## Cs2CuMnCl6 in I4/mmm, neutral Cl vacancy (next to 1 Mn), 30-atom cell
r2SCAN+rVV10 results
net spin magnetisation per cell: 13 μB
largest atomic spin magnetic moment: 4.374 μB

## Hf$_4$S$_5$Se$_3$ in P3m1, No. 156, substitutional Sc impurity at the Hf site (site 2 of 4), site fraction 1/12
r2SCAN+rVV10 results
remark: doubtful
net spin magnetisation per cell: 0.190 μB
largest atomic spin magnetic moment: 0.031 μB